First-principles data

Sr3Cu2Sn4 (space group C2/m), (001) surface, 9.1 Å film | PBEsol | work function Φ: 2.9 eV
OsLaGe3 (100) (space group I4mm), 4.4 Å film | PBEsol | E_surf: 1.3 J/m2
GaIn2Sc2N5 (010) (space group Immm), 6.8 Å film | sX-LDA | CBM depth below vacuum: 3.4 eV
Ni3PtFe3Mn (space group P4mm) | PBEsol | ΔE_f: 0.0 eV atom⁻¹
SnRh3Sr2 (space group R-3m), neutral Rh vacancy defect (Vac_Rh), 24-atom cell | SG4 | density of electronic states g(E) within roughly 0.4 eV on either side of the Fermi level: 0.656 states/eV per atom
Ti3Te, slab model of the (111) surface, about 7 Å thick | MS1 | density of electronic states g(E) within roughly 0.2 eV on either side of the Fermi level: 1.387 states/eV per atom
Mg5SrSe6 (space group C2/m) | SCAN+rVV10 | hole effective mass m_h* harmonically averaged over directions: 0.416 m_e
SnCuPdSc (110) (space group F-43m), 6.8 Å film | BLYP | work function Φ: 3.5 eV
Hf6C5 (space group R-3m) | r2SCAN | density of electronic states g(E) within roughly 0.4 eV on either side of the Fermi level: 0.410 states/eV per atom
NbMoSi (space group P-62m) | PBEsol | density of electronic states g(E) within roughly 0.4 eV on either side of the Fermi level: 0.423 states/eV per atom
Fe6SiGe2 (10-10) (space group P-62m), 5.6 Å film | r2SCAN | work function Φ: 4.7 eV
Heusler AlCo2Ti | PBEsol+DMFT | highest long-lived on-site d-electron moment in the paramagnetic (PM) phase: 0.335 μB | max. d-shell μ_inst: 1.582 μB
Cd3Mg3STe5 (space group P3m1), Ga atom occupying a Cd lattice site (Ga_Cd) (next to 3 S and 1 Te), 1 in 12 | HSE06 (remark: doubtful) | calculated largest energy gap near the Fermi level: 0.326 eV | cell spin magnetic moment: 0.500 μB | highest spin magnetic moment among all atomic sites: 0.146 μB
wolframite-type indium vanadate, Hf atom occupying a vanadium lattice site (Hf_V), 1 in 4 | N12 | cell spin magnetic moment: 0.998 μB | highest spin magnetic moment among all atomic sites: 0.410 μB
CdSiSb2 (space group I-42d), (110) surface, 9.0 Å film | WC | calculated VBM–CBM gap: 0.4 eV
Al3Ag3Co (11-20) (space group R3m), 4.3 Å film | r2SCAN (remark: doubtful: the cells may differ in a second way, such as a distortion that only some of them made, so their differences needn't come from the stated change) | mean nearest-neighbor separation: 2.528 Å
RbRuF6 (space group R-3m), (11-20) surface, 7.8 Å film | PBEsol | magnetization M: 0.4 Bohr magnetons per atom
CuNiCo5 (11-20) (space group R3m), 3.7 Å film | r2SCAN | work function Φ: 4.3 eV
Hf2ZrN2 (space group R3m) | r2SCAN | density of electronic states g(E) within roughly 0.4 eV on either side of the Fermi level: 0.339 states/eV per atom
CoSnMgF6 (space group P312) | CHGNet 0.3.0 (machine-learned potential) (remark: without LO-TO splitting) | highest optical phonon frequency at Γ: 372 cm^-1
KRbCdCl2Br2 (space group Cmcm) | vdW-DF-cx (remark: doubtful: it includes the strain energy of another functional's geometry) | ΔE_f: -1.8 eV atom⁻¹
HfPbK2Se4 (space group P2/m) | HSE06 | calculated largest energy gap near the Fermi level: 1.176 eV | calculated HOMO-LUMO energy gap ΔE_HL: 1.176 eV
Ta5VSn2 (space group P-4m2), Sb substituting for Sn, 1 in 8 | SevenNet-l3i5 (machine-learned potential) | substitution energy E_sub: -0.5 eV
MgCdSSe (space group Cm), (010) surface, 8.3 Å film | r2SCAN | IP: 6.4 eV
AlAu4Ag4 (space group Cm) | PET-OMAD-S (machine-learned potential) | VRH shear modulus G: 31.29 GPa | aggregate Young's modulus Y (VRH): 86.99 GPa | frequency of the highest optical mode at Γ in the computed cell: 195.0 cm^-1 | enthalpy of mixing ΔH_mix from the I4/mmm end members Ag8Al and Au8Al: -39.89 meV/atom | ν_H: 0.390 | longitudinal acoustic velocity (polycrystalline average): 3.535 km/s
Zr5TiZn6 (space group Cmmm), (010) surface, 20.7 Å film | BEEF-vdW (remark: doubtful: it includes the strain energy of another functional's geometry) | E_surf: 1.7 J/m2
ZnRuBaP (100) (space group P4/nmm), 4.0 Å film | optB88-vdW (remark: doubtful: it includes the strain energy of another functional's geometry) | E_surf: 1.1 J/m2
Sc4CP2 (space group Pbam) | MACE-MPA-0 (machine-learned potential) | K_0: 99 GPa
Hf3TiSe8 (space group R-3m), sheet, 2 layers | r2SCAN+D3(BJ) | CBM depth below vacuum: 5.3 eV
HfZr3Se8 (space group P1) | r2SCAN | volume: 23 A^3/atom
GaIrFeTi (110) (space group F-43m), 10.5 Å film | LDA | work function Φ: 4.7 eV
In4ScY3N8 (space group Cm), Cd atom occupying an In lattice site (Cd_In) (site 3 of 4), 1 in 8 | r2SCAN | cell spin magnetic moment: 0.938 μB | highest spin magnetic moment among all atomic sites: 0.150 μB